Calculations on orthorhombic Tm-Hf-Ni compound TmHf4Ni5 in #38 with r2SCAN yield a density of 11.91 g/cc, an energy relative to competing phases of 25 meV atom⁻¹ and a D(E_F) of 0.50 per eV per atom.
With r2SCAN+rVV10, we obtain for orthorhombic cesium tin bromide CsSnBr3 in #55 a density of 4.23 g/cc and an E_coh of 3.08 eV per atom.
With r2SCAN+U, we obtain for CoO(OH) in Pnma (no spin) a density of 5.28 g/cc. When CoO(OH) (NaHF2 type, R-3m) is measured, the density is 4.92 g/cm³ (X-ray density, X-ray powder diffraction).
Calculations on cubic Rh-V-Ga compound Rh2VGa in #225 with r2SCAN yield a density of 9.88 g/cc, an E_coh of 5.18 eV per atom and a D(E_F) of 0.805 per eV per atom.